First-principles data

We ran HSE06@PBE on Cd₄SnSiO₈ (#216) and found that its computed Eg^dir is 1.917 eV.
When TlBiOSe (#12) is calculated with GGA-PBE, the mass density is 8.633 g cm⁻³, the average nearest-neighbour interatomic distance is 2.671 Å, the a is 15.16 Å, the lattice constant b is 3.850 Å, the lattice constant c is 6.707 Å and the cell angle beta (conventional cell) is 92.36 degrees.